a-In-Ga-O (cation ratio In:Ga = 1:2), O atom (bonded to 2 In and 1 Ga at 1.84 to 2.12 Å), pristine, quenched model 3
functional: r2SCAN with semicore states
remark: such values missed their lab check; a learned potential made the glass
¹⁷O quadrupolar coupling constant C_Q: 4.34 MHz